Computed values

When bulk tetragonal (P42/nmc) HfO2 is calculated with r2SCAN on r2SCAN+rVV10 geometries (remark: not checked against measurements), the energy with respect to the bulk monoclinic (P21/c) phase is 147.5 meV per cation.
When bulk tetragonal (P42/nmc) ZrO2 is calculated with PBEsol on r2SCAN+rVV10 geometries (remark: not checked against measurements), the energy with respect to the bulk monoclinic (P21/c) phase is 78.7 meV per cation.